DFT results

We ran GGA-PBE on a neutral V$_{Mg}$ center in CdMgSSe (space group No. 156) (36-atom cell, from the pure elements) and found that its formation enthalpy is 5.1 eV.